Calculated properties

| formula | symmetry | theory | result | observed |
|---|---|---|---|---|
| BeAl4P4Se | Pmn21 | r2SCAN | density 2.66 g/cm³; energy above competing phases 17 meV/atom; cohesive energy 4.19 eV/atom | - |
| BC2N | Cm | HSE06 | theoretical band gap 0.82 eV | BC2N (phase not stated): band gap 2.0 eV |